At the r2SCAN meta-GGA level, BaPdAl9 (space group P6_3/mmc) shows a resistivity times mean free path along worst axis of 25.0 ×10⁻¹⁶ Ω m². According to r2SCAN meta-GGA, Hf3Cu6Ga5 (space group Immm) has a resistivity times mean free path along worst axis of 22.4 ×10⁻¹⁶ Ω m². According to r2SCAN meta-GGA, Pd4AuZn3 (space group P4/mmm) has a resistivity times mean free path along worst axis of 16.1 ×10⁻¹⁶ Ω m². At the r2SCAN meta-GGA level, Cu2Au6Al (space group C2/m) shows a resistivity times mean free path along worst axis of 14.4 ×10⁻¹⁶ Ω m².